Computed values

| Compound | Space group | System | Method | Remark | Result | lab value |
|---|---|---|---|---|---|---|
| Al₃LiN₄Sr | P-1 | single point on the r2SCAN geometry | HSE06 | - | theoretical band gap Eg 4.09 eV | band gap = 4.7 eV |
| Ti3AlC2 | P63/mmc | - | optB86b-vdW | the same as without the splitting, since it is a metal in optB86b-vdW | ω_max(Γ) with LO-TO splitting 665 1/cm | - |